Simulation summary

The reaction As-As + H2O → As-OH + H-As of one molecule with one As-As bond in amorphous As2Se3 (at one 2.57 Å bond picked as typical, with the attacked As bonded to 2 Se and 1 As, and the leaving As to 2 Se and 1 As at angles of 96° and 97° to the bond, with the molecule beside it, before it reacts) was studied in r2SCAN+rVV10 (remark: a learned potential made the glass), where its distance between the attacked and leaving As atoms equals 2.54 angstrom, its As–O_mol distance at the attacked As equals 5.01 angstrom, its internuclear distance r from the transferred H to the O of the attacking molecule equals 0.98 angstrom and its distance d(As–H) between the leaving and transferred atoms equals 3.31 angstrom.